* Au2 Cu3 In1 (10-10) (No. 189), t_film = 17.0 Å: r2SCAN+SOC (remark: doubtful: the cells may differ in a second way, such as a distortion that only some of them made, so their differences needn't come from the stated change) DOS within ~0.2 eV of EF 0.281 states/eV per atom
* tetragonal PbTiO3 (P4mm), Cu substituting for Ti, 1 in 8: r²SCAN substitutional energy 9.99 eV
* Au3 In2 Pd1 (100) (No. 12), t_film = 5.9 Å: BEEF-vdW (remark: doubtful: it includes the strain energy of another functional's geometry) E_surf 0.69 J m⁻²
* Hf1 In3 Sc2 (101) (No. 123), t_film = 6.1 Å: rev-vdW-DF2 DOS within ~0.2 eV of EF 0.979 states/eV per atom
* HfZrSbAs (P63mc), Nb substituting for Zr, 1 in 8: PBEsol DOS within ~0.4 eV of EF 0.294 states/eV per atom
* Y3Co (Pnma), (001) surface, 9.3 Å film: MACE-MPA-0 (machine-learned potential) E_surf 0.91 J m⁻²
* Al2 Pd3 Zn2 (0001) (No. 166), t_film = 20.4 Å: r2SCAN-L vacuum work function 4.27 eV
* Al6 Fe1 Ru1 (No. 31): mBJ median optical transition energy E_med 2.737 eV
* Rb2CoNi2S4 (Fmmm), neutral Ni-on-Co antisite, 36-atom cell, from the pure elements: PBEsol defect formation enthalpy ΔHf -0.32 eV
* In3BNP3 (Cm): TPSS (remark: doubtful: it includes the strain energy of another functional's geometry) formation enthalpy -0.04 eV per atom
* Pd2 Ta1 (100) (No. 71), t_film = 7.1 Å: r²SCAN average nearest-neighbor distance 2.664 angstrom, slab thickness between the outermost nuclei 5.705 angstrom, separation of the closest pair of atoms 2.624 angstrom
* Cl2 P1 Rh1 (No. 156): PET-OMat-S+D3(BJ) (machine-learned potential) lowest optical phonon frequency at Γ (imaginary shown as negative) 106.5 cm⁻¹
* Bi1 K1 Pb1 (10-10) (No. 186), t_film = 4.0 Å: HSE06 theoretical smallest direct gap 0.637 eV
* ZnMn2Te4 (I41/amd): r²SCAN DOS within ~0.4 eV of EF 0.360 states/eV per atom, spin polarization near EF 89.55 %, highest spin magnetic moment among all atomic sites 4.216 μB
* La2 N2 Ni1 (No. 139): r2SCAN+rVV10 (remark: doubtful: the average over energy may be far from the value at the Fermi level itself, and can even change the other way) DOS within ~0.4 eV of EF 0.373 states/eV per atom
* Mn4ZnGaC2 (P-6m2), neutral C vacancy, 32-atom cell, from the pure elements: r2SCAN+rVV10 defect formation enthalpy ΔHf 0.90 eV
* B1 Li1 O3 Zn1 (No. 2), neutral V_O (site 5 of 6), relative to the pure elements, supercell of 48 atoms: r²SCAN defect formation enthalpy ΔHf 5.62 eV
* HP2-SiS2 (P21/c): r2SCAN0 theoretical width of the largest electronic gap close to EF 4.795 eV, theoretical ε(lowest unoccupied) − ε(highest occupied) 4.795 eV
* W2Pt4Ni3 (C2/m), (100) surface, 8.1 Å film: BLYP DOS within ~0.2 eV of EF 0.891 states/eV per atom
* Mg5 P4 Sr1 (No. 164): DSH theoretical width of the largest electronic gap close to EF 2.079 eV, theoretical ε(lowest unoccupied) − ε(highest occupied) 2.079 eV
* Pd2 Pt7 (0001) (No. 162), t_film = 20.3 Å: HISS theoretical band gap 0.00 eV
* Pt3 V1 (001) (No. 11), t_film = 8.9 Å: r²SCAN (remark: doubtful) magnetization M 0.09 μB per atom
* C4 Hf1 Nb2 W1 (No. 8): vdW-DF-cx mean atomic volume 11.2 A^3/atom
* Ta5Mn (Cmmm): r²SCAN ρ_calc 15.79 g/cm3, average nearest-neighbor distance 2.725 angstrom, cell length a 4.619 angstrom, lattice constant b 13.60 angstrom, c-axis length 3.214 angstrom, average distance from Ta to its 8 nearest neighbors 2.813 angstrom